Computed values

6-layer WS$_{2}$ stack with AbA CaC AbA BcB AbA BcB stacking, sites lettered from the bottom, anions in capitals / r²SCAN+rVV10 (remark: not checked against measurements) / mean electrostatic potential at layer 2's atoms minus layer 1's (from the bottom) 60.2 mV / electron transfer upward from layer 1 to layer 2 -1.72 ×10¹² cm⁻² / mean electrostatic potential at layer 3's atoms minus layer 2's (from the bottom) -54.4 mV / electron transfer upward from layer 2 to layer 3 1.71 ×10¹² cm⁻² / mean electrostatic potential at layer 4's atoms minus layer 3's (from the bottom) -54.6 mV / electron transfer upward from layer 3 to layer 4 1.71 ×10¹² cm⁻²